{"compound": "amorphous HfO2 with 6.7 OH per nm²", "system": "Cl atom (bonded to Nb; Cl-Nb 2.32 Å; one of 3 alike) of intact adsorbed NbCl5, coverage 0.84 per nm²", "method": "r²SCAN ΔSCF on r²SCAN+rVV10 geometries", "remark": "its lab check passed, but had no case like this; one small patch, and a learned potential made the glass; a bond of the surface opens", "binding energy E_b of the chlorine 2p3/2 level with respect to the vacuum level of the surface without adsorbates (calibrated to one measured line) [eV]": 202.74}
{"compound": "α-quartz SiO2(10-10) with 7.6 vicinal silanols per nm²", "system": "band of the antisymmetric deformation of CH3 bonded to Si (6 modes per cell) at the reacting site after the step O-H* + SiMe3(NMe2) → O-SiMe3* + HNMe2, 1.3 nm² cell", "method": "rev-vdW-DF2", "remark": "not checked against measurements; the product may have lower forms", "IR intensity per cell from the dynamic dipole normal to the surface [km/mol]": 8.7}